Calculations on substitutional zinc on the germanium site (Zn_Ge) in LaAuGe (P6̄m2) (1/12 substitution) with HSE06 hybrid DFT yield an energy of substitution of 0.78 eV.
Calculations on substitutional cobalt on the silicon site (Co_Si) (next to 4 Si) in ordered Si₀.₅Sn₀.₅ (I4̄) (1/15 substitution) with PET-OMat-S+D3(BJ) (machine-learned potential) yield an energy of substitution of 1.07 eV.
With MACE-MPA-0 (machine-learned potential), we obtain for substitutional copper on the tin site (Cu_Sn) (site 1 of 2) in CdSn₃Te₄ (P4/mmm) (1/12 substitution) an energy of substitution of 0.78 eV.
Calculations on substitutional iridium on the niobium site (Ir_Nb) in InNbO₄ (P2/c) (1/4 substitution) with r²SCAN+D3(BJ)-ATM yield an energy of substitution of 8.34 eV.
With r²SCAN+rVV10+SOC, we obtain for substitutional selenium on the silicon site (Se_Si) in Ca₃SiO (Imma) (1/6 substitution) an energy of substitution of -0.69 eV.
With vdW-DF-cx, we obtain for substitutional cadmium on the indium site (Cd_In) in InAsS (P2₁/m) (1/8 substitution) (remark: doubtful: it includes the strain energy of another functional's geometry) an energy of substitution of 0.28 eV.
With GGA-PBEsol, we obtain for substitutional palladium on the indium site (Pd_In) in delafossite AgInO₂ (1/7 substitution) an energy of substitution of 3.44 eV.
Calculations on substitutional molybdenum on the silver site (Mo_Ag) in AgAlTe₂ (I4̄2d) (1/8 substitution) with r2SCAN meta-GGA yield an energy of substitution of 2.79 eV.
With SG4, we obtain for substitutional rhodium on the silicon site (Rh_Si) in Co₂HfSi₂ (I4/mmm) (1/10 substitution) an energy of substitution of 2.35 eV.
With GGA-PBEsol, we obtain for Ag substituting for Pd (site 1 of 5) in NbMnPd14 (P4/mmm) (1 in 28) an energy of substitution of 0.02 eV.
With GGA-PBEsol, we obtain for substitutional cerium on the lanthanum site (Ce_La) (site 2 of 2) in CaLa₂ZrO₆ (R3) (1/6 substitution) an energy of substitution of 0.67 eV.
With GGA-PBEsol, we obtain for substitutional germanium on the gallium site (Ge_Ga) in AgGaSTe (Cc) (1/8 substitution) an energy of substitution of 1.46 eV.
Calculations on substitutional antimony on the selenium site (Sb_Se) (site 1 of 3) in TaW₃S₂Se₆ (P6̄m2) (1/18 substitution) with rev-vdW-DF2 (remark: doubtful: it includes the strain energy of another functional's geometry) yield an energy of substitution of 1.92 eV.
With PBEsol+D3, we obtain for substitutional gallium on the germanium site (Ga_Ge) (6-fold site) in Al₆Ge₅ (R3̄c) (1/30 substitution) (remark: doubtful: it includes the strain energy of another functional's geometry) an energy of substitution of 0.33 eV.
Calculations on substitutional cadmium on the aluminum site (Cd_Al) in MgTi₂Ir₂Co₂Al (P4̄m2) (1/4 substitution) with N12 (remark: doubtful: it includes the strain energy of another functional's geometry) yield an energy of substitution of 2.31 eV.
With SG4, we obtain for substitutional lanthanum on the yttrium site (La_Y) in Y₂Rh₃PdGa₄ (C222) (1/6 substitution) (remark: doubtful: it includes the strain energy of another functional's geometry) an energy of substitution of -0.01 eV.
Calculations on Au substituting for Cu in chalcopyrite CuGaSe2 (I-42d) (1 in 10) with HSE06 hybrid DFT (remark: doubtful: it includes the strain energy of another functional's geometry) yield an energy of substitution of 0.90 eV.
Calculations on substitutional aluminum on the gallium site (Al_Ga) in Ga₂Ti₂O₇ (P2₁/c) (1/8 substitution) with GGA-PBEsol (remark: doubtful: the cell isn't fully relaxed) yield an energy of substitution of -2.77 eV.
Calculations on substitutional zinc on the gold site (Zn_Au) (next to 6 Au and 6 Cu) in Au₇Cu₂ (P3̄1m) (1/21 substitution) with r²SCAN+SOC (remark: doubtful: it includes the strain energy of another functional's geometry) yield an energy of substitution of -0.38 eV.
Calculations on Mn substituting for In (next to 1 In and 3 S) in In2Ga2SSe3 (P3m1) (1 in 8) with PET-OMat-S+D3(BJ) (machine-learned potential) yield an energy of substitution of 0.60 eV.
Calculations on Sn substituting for In (site 1 of 8) in In4P3Sb (P1) (1 in 16) with SevenNet-l3i5 (machine-learned potential) yield an energy of substitution of 0.42 eV.
Calculations on substitutional bismuth on the yttrium site (Bi_Y) in AlB2-type YB₂ (1/8 substitution) with PET-OMat-S (machine-learned potential) yield an energy of substitution of 3.60 eV.
With PET-OMAD-S (machine-learned potential), we obtain for substitutional chlorine on the tellurium site (Cl_Te) (next to 3 Sb) in GeBi₂Sb₂Te₇ (P3̄m1) (1/21 substitution) (remark: doubtful: it includes the strain energy of another functional's geometry) an energy of substitution of -0.52 eV.
With N12, we obtain for substitutional antimony on the tellurium site (Sb_Te) (site 2 of 5) in Pb₅Cd₂Se₂Te₅ (Cm) (1/15 substitution) (remark: doubtful: it includes the strain energy of another functional's geometry) an energy of substitution of 1.21 eV.